{"formula": "hydroxylated m-ZrO2(-111) at a bridging OH coverage of 4.5 nm⁻²", "case": "surface Zr atom (bonded to 6 O, and to C of the adsorbate; 1.8 Å below the adsorbate-free surface's top heavy atom) beside intact adsorbed AlEt3, coverage 0.75 per nm²", "xc": "r²SCAN ΔSCF on r²SCAN+rVV10 geometries", "remark": "its lab check passed, but had no case like this; its calibration, in a metal, may not carry over; a bond of the surface opens; less sure, as electrons probably drifted into a level that the hole pulls down; less sure for a transition metal in a compound", "core-level Zr 3d5/2 binding energy (from the vacuum level of the adsorbate-free surface, calibrated to one measured line) [eV]": 186.13}